Computed values

1. Hf₂VS₄ in No. 12: r2SCAN meta-GGA minimum vanadium–sulfur bond distance d_min 2.46 angstrom, minimum hafnium–sulfur bond distance d_min 2.52 angstrom
2. Ca₂Ge₃O₈ in No. 12: r2SCAN meta-GGA minimum germanium–oxygen bond distance d_min 1.87 angstrom, minimum calcium–oxygen bond distance d_min 2.27 angstrom
3. NaTbSi₂O₆ in No. 2: r2SCAN meta-GGA minimum silicon–oxygen bond distance d_min 1.59 angstrom, minimum terbium–oxygen bond distance d_min 2.22 angstrom, minimum sodium–oxygen bond distance d_min 2.28 angstrom
4. Cs3SnSb3 in Cm: r2SCAN+rVV10 first-neighbor distance r(Sb–Sb) 2.88 angstrom, minimum tin–antimony bond distance d_min 2.88 angstrom, minimum cesium–tin bond distance d_min 3.82 angstrom, minimum cesium–antimony bond distance d_min 3.84 angstrom
5. AgAs₁₅ in No. 2: r2SCAN+rVV10 first-neighbor distance r(As–As) 2.41 angstrom, minimum silver–arsenic bond distance d_min 2.57 angstrom
6. Ir₂SnSb in No. 26: r2SCAN meta-GGA minimum iridium–antimony bond distance d_min 2.64 angstrom, minimum iridium–tin bond distance d_min 2.66 angstrom
7. LiCa₂NpN₄ in No. 139: r2SCAN meta-GGA minimum neptunium–nitrogen bond distance d_min 1.93 angstrom, minimum lithium–nitrogen bond distance d_min 2.29 angstrom, minimum calcium–nitrogen bond distance d_min 2.38 angstrom
8. Ni₂SbTe in No. 57: r2SCAN meta-GGA first-neighbor distance r(Ni–Ni) 2.60 angstrom, minimum nickel–antimony bond distance d_min 2.60 angstrom, minimum nickel–tellurium bond distance d_min 2.61 angstrom
9. L12 ScPt3 in Pm-3m: r2SCAN meta-GGA minimum scandium–platinum bond distance d_min 2.81 angstrom
10. La₈RuGe₂ in No. 12: r2SCAN meta-GGA minimum lanthanum–ruthenium bond distance d_min 2.86 angstrom, minimum lanthanum–germanium bond distance d_min 3.15 angstrom
11. YSc₂Al in No. 123: r2SCAN meta-GGA first-neighbor distance r(Sc–Sc) 3.22 angstrom, minimum yttrium–aluminum bond distance d_min 3.22 angstrom
12. Ba₂Zn₄Ge₃Bi in No. 115: r2SCAN meta-GGA minimum zinc–germanium bond distance d_min 2.50 angstrom, minimum zinc–bismuth bond distance d_min 2.79 angstrom, minimum barium–zinc bond distance d_min 3.43 angstrom
13. Cs3Na2NpCl9 in P-3m1: r2SCAN+rVV10 minimum sodium–chlorine bond distance d_min 2.60 angstrom, minimum neptunium–chlorine bond distance d_min 2.60 angstrom, minimum cesium–chlorine bond distance d_min 3.45 angstrom
14. C₉H₈MnO₆ in No. 4: r2SCAN+rVV10 minimum hydrogen–oxygen bond distance d_min 0.98 angstrom, minimum hydrogen–carbon bond distance d_min 1.08 angstrom, minimum carbon–oxygen bond distance d_min 1.25 angstrom, first-neighbor distance r(C–C) 1.38 angstrom, minimum manganese–oxygen bond distance d_min 2.05 angstrom
15. phenacite-type lithium molybdate: r2SCAN meta-GGA minimum molybdenum–oxygen bond distance d_min 1.76 angstrom, minimum lithium–oxygen bond distance d_min 1.93 angstrom
16. Hf4AlGeN2 in P-6m2: r2SCAN meta-GGA minimum hafnium–nitrogen bond distance d_min 2.24 angstrom, minimum hafnium–germanium bond distance d_min 2.81 angstrom, minimum hafnium–aluminum bond distance d_min 2.93 angstrom